Simulation summary

formula; space group; system; functional; remark; result
Pb2HfTiO6; Pmm2; -; PBE0; -; "calculated largest energy gap near the Fermi level 4.297 eV; calculated energy gap between occupied and unoccupied states 4.297 eV"
Cd4SSeTe2; R3m; -; DFT (r2SCAN); -; "calculated largest energy gap near the Fermi level 0.501 eV; calculated energy gap between occupied and unoccupied states 0.501 eV"
Si4C3Ge; Pmm2; Ga substituting for Si (next to 2 C), 1 in 16; TPSS; -; density of states N(E) averaged over approximately E_F ± 0.4 eV 0.071 states/eV per atom
(11-20) SrMgSeTe surface; R3m; film 8.7 angstroms in thickness; DFT-PBE; -; "average nearest-neighbor distance 2.747 Å; z_max − z_min of the slab's atomic positions 7.484 Å; minimum interatomic distance 2.595 Å"
HfZrTi2O8; P2; neutral Cu interstitial, supercell of 36 atoms; DFT (r2SCAN); doubtful; net magnetic moment of the simulation cell (spin only) 0.926 μ_B
In2S3 (indium sulfide); R-3m; nanosheet, 3 layers thick; revPBE+D3; -; electron affinity 5.66 eV
CuPt-ordered GaAlAs2; R3m; -; DFT-PBEsol; -; calculated min. direct gap 0.812 eV
Ga4SbAs3; P-43m; -; DFT (LDA); -; V/N 23.5 Å3/atom
MgSn3O4; Amm2; nanosheet, 2 layers thick; PBE+D3(BJ); doubtful; ionization energy 4.95 eV
HfZrSn3S5Se5; P3m1; -; rev-vdW-DF2; doubtful: it includes the strain energy of another functional's geometry; mixing enthalpy with respect to P3m1 Zr2Sn3S5Se5 and P3m1 Hf2Sn3S5Se5 1.176 meV/atom
(100) TaVO5 surface; Pmn2_1; film 3.8 angstroms in thickness; DFT-PBEsol; -; ionization energy 7.11 eV
AuGaAl; F-43m; -; PET-OMat-S (machine-learned potential); without LO-TO splitting; maximum zone-center phonon frequency (no LO-TO splitting) 207 1/cm